crystal	symmetry	system	theory	mean density of states in a window of roughly ±0.2 eV centred on EF [states/eV per atom]	spin polarisation near the Fermi level [%]	largest single-site spin moment (m_max) [μ_B]
tetragonal SrMnRhGe2	#119	(100)-oriented surface, 6.2 Å thick layer	DFT-r2SCAN	0.464	3.56	3.696